At the DFT (LDA) level, Al8La3Sr (P3m1) (remark: doubtful: it includes the strain energy of another functional's geometry) shows a ΔE_f of -0.42 eV/atom. At the PET-MAD-S 1.6 (machine-learned potential) level, Sn2GeSi9 (P3m1) shows a lowest zone-centre optic mode frequency (negative when imaginary) of 39.80 cm^-1.